Simulation summary

SnBi2As3 in I4/mmm, no. 139, 119Sn Mössbauer spectrum
functional: r²SCAN+rVV10
isomer shift at Sn nuclei (CaSnO3 or SnO2 standard): 2.59 mm/s
quadrupole splitting (QS) at the Sn site: 0.12 mm/s
Vzz(Sn): -1.49 ×10²¹ V/m²
ηQ(Sn): 0.00

BaRh2SnGe in I4mm, no. 107, 119Sn Mössbauer spectrum
functional: DFT (r2SCAN)
isomer shift at Sn nuclei (CaSnO3 or SnO2 standard): 1.93 mm/s
quadrupole splitting (QS) at the Sn site: -0.15 mm/s
Vzz(Sn): 1.81 ×10²¹ V/m²
ηQ(Sn): 0.00

Ba2Au15Sn2 in R-3m, no. 166, 119Sn Mössbauer spectrum
functional: DFT (r2SCAN)
isomer shift at Sn nuclei (CaSnO3 or SnO2 standard): 2.48 mm/s
quadrupole splitting (QS) at the Sn site: 1.78 mm/s
Vzz(Sn): -21.5 ×10²¹ V/m²
ηQ(Sn): 0.00

BaAgGa2Sn in Imm2, no. 44, 119Sn Mössbauer spectrum
functional: DFT (r2SCAN)
isomer shift at Sn nuclei (CaSnO3 or SnO2 standard): 2.12 mm/s
quadrupole splitting (QS) at the Sn site: 1.02 mm/s
Vzz(Sn): -12.3 ×10²¹ V/m²
ηQ(Sn): 0.03

Rb3NpSn2Te6 in C2/m, 119Sn Mössbauer spectrum
functional: r²SCAN+rVV10
isomer shift at Sn nuclei (CaSnO3 or SnO2 standard): 3.25 mm/s
quadrupole splitting (QS) at the Sn site: 0.09 mm/s
Vzz(Sn): -1.13 ×10²¹ V/m²
ηQ(Sn): 0.06

Au3SnSb2 in I4/mmm, no. 139, 119Sn Mössbauer spectrum
functional: DFT (r2SCAN)
isomer shift at Sn nuclei (CaSnO3 or SnO2 standard): 2.59 mm/s
quadrupole splitting (QS) at the Sn site: -0.80 mm/s
Vzz(Sn): 9.68 ×10²¹ V/m²
ηQ(Sn): 0.00

Ba2Sn in Fm-3m, no. 225, 119Sn Mössbauer spectrum
functional: DFT (r2SCAN)
isomer shift at Sn nuclei (CaSnO3 or SnO2 standard): 1.85 mm/s
quadrupole splitting (QS) at the Sn site: 0.00 mm/s

Cs2Sn(PO4)2 in P-3, no. 147, 119Sn Mössbauer spectrum
functional: DFT (r2SCAN)
isomer shift at Sn nuclei (CaSnO3 or SnO2 standard): -0.26 mm/s
quadrupole splitting (QS) at the Sn site: -0.14 mm/s
Vzz(Sn): 1.69 ×10²¹ V/m²
ηQ(Sn): 0.00

Na10EuSn12 in I-43m, no. 217, 119Sn Mössbauer spectrum
functional: DFT (r2SCAN)
isomer shift at Sn nuclei (CaSnO3 or SnO2 standard): 2.27 mm/s
quadrupole splitting (QS) at the Sn site: 0.86 mm/s
Vzz(Sn): -9.76 ×10²¹ V/m²
ηQ(Sn): 0.65

PrPdSn in P-62m, no. 189, 119Sn Mössbauer spectrum
functional: DFT (r2SCAN)
isomer shift at Sn nuclei (CaSnO3 or SnO2 standard): 1.79 mm/s
quadrupole splitting (QS) at the Sn site: -0.82 mm/s
Vzz(Sn): 9.79 ×10²¹ V/m²
ηQ(Sn): 0.24

InSnF3 in Cmc2_1, no. 36, 119Sn Mössbauer spectrum
functional: r²SCAN+rVV10
isomer shift at Sn nuclei (CaSnO3 or SnO2 standard): 3.58 mm/s
quadrupole splitting (QS) at the Sn site: 1.62 mm/s
Vzz(Sn): -18.7 ×10²¹ V/m²
ηQ(Sn): 0.53

Ti5Sn2P2 in Cmce, no. 64, 119Sn Mössbauer spectrum
functional: DFT (r2SCAN)
isomer shift at Sn nuclei (CaSnO3 or SnO2 standard): 1.92 mm/s
quadrupole splitting (QS) at the Sn site: -1.72 mm/s
Vzz(Sn): 18.4 ×10²¹ V/m²
ηQ(Sn): 0.90

In12Ga3Sn in Pmmm, no. 47, 119Sn Mössbauer spectrum
functional: DFT (r2SCAN)
isomer shift at Sn nuclei (CaSnO3 or SnO2 standard): 2.83 mm/s
quadrupole splitting (QS) at the Sn site: -0.19 mm/s
Vzz(Sn): 2.20 ×10²¹ V/m²
ηQ(Sn): 0.54

Sr2Ag3Sn2 in C2/m, no. 12, 119Sn Mössbauer spectrum
functional: DFT (r2SCAN)
isomer shift at Sn nuclei (CaSnO3 or SnO2 standard): 2.04 mm/s
quadrupole splitting (QS) at the Sn site: 1.66 mm/s
Vzz(Sn): 17.4 ×10²¹ V/m²
ηQ(Sn): 0.97

Sr2Pt2Sn in Immm, 119Sn Mössbauer spectrum
functional: DFT (r2SCAN)
isomer shift at Sn nuclei (CaSnO3 or SnO2 standard): 1.71 mm/s
quadrupole splitting (QS) at the Sn site: -0.30 mm/s
Vzz(Sn): 3.67 ×10²¹ V/m²
ηQ(Sn): 0.06

Sr2SnSe3 in Immm, no. 71, 119Sn Mössbauer spectrum
functional: r²SCAN+rVV10
isomer shift at Sn nuclei (CaSnO3 or SnO2 standard): 3.92 mm/s
quadrupole splitting (QS) at the Sn site: 0.18 mm/s
Vzz(Sn): -2.10 ×10²¹ V/m²
ηQ(Sn): 0.26